DFT results

Q: What does PBEsol give for the CsCl-type RhAl(110) surface (17.0 Å film) (remark: doubtful: it includes the strain energy of another functional's geometry)?
A: The surface energy σ is 2.17 J/m2.

Q: What does PBEsol give for the B20 MnSi(001) surface in P2₁3 (9.0 Å film) (remark: doubtful: it includes the strain energy of another functional's geometry)?
A: The surface energy σ is 2.54 J/m2.

Task: estimate the PBE result for the (11-20) surface of K2ClBr in R-3m (8.8 Å film).
Answer: surface energy σ 0.24 J/m2

Q: What does r²SCAN give for the LuNi₂B₂C(100) surface in I4/mmm (5.2 Å film)?
A: The surface energy σ is 2.55 J/m2.